First-principles data

[r2SCAN+rVV10] orthorhombic antipolar ZrO2 (space group No. 61, Pbca) containing cerium on 6.25% of its cation sites, fully relaxed Zr30Ce2O64 supercell, one special quasi-random structure: mean Bader charge of Ce = 2.41 e, mean Bader charge of Zr = 2.69 e, mean Bader charge of O = -1.34 e
[r2SCAN+rVV10] polar orthorhombic (Pca21) HfO2 with Ce on 6.25% of the cation sites, (001) film at +2% biaxial strain, one quasi-random Hf30Ce2O64 cell: mean Bader charge of Ce = 2.42 e, mean Bader charge of Hf = 2.74 e, mean Bader charge of O = -1.36 e
[r2SCAN+rVV10] ZrO2:Ce (antipolar Pbca, 12.5% of cation sites, adjacent cation planes ⊥ polar-phase b filled sequentially), Zr28Ce4O64 periodic cell, no epitaxial constraint, relaxed lattice: mean Bader charge of Ce = 2.41 e, mean Bader charge of Zr = 2.69 e, mean Bader charge of O = -1.33 e
[r2SCAN+rVV10] polar Pca2₁ phase of ZrO2 with 6.25 cat.% Ce, (001) epitaxial film, +1% biaxial strain, alloy modeled by one Zr30Ce2O64 SQS: mean Bader charge of Ce = 2.41 e, mean Bader charge of Zr = 2.69 e, mean Bader charge of O = -1.34 e
[r2SCAN+rVV10] Hf0.5Zr0.5O2 in the orthorhombic Pbcn structure with 6.25% Ce substitution on the cation sublattice, polar-phase (001) in-plane lattice, ε_∥ = -3%, this phase in its lowest-energy epitaxial orientation, single quasirandom Hf15Zr15Ce2O64 supercell: mean Bader charge of Ce = 2.43 e, mean Bader charge of Hf = 2.73 e, mean Bader charge of Zr = 2.69 e, mean Bader charge of O = -1.35 e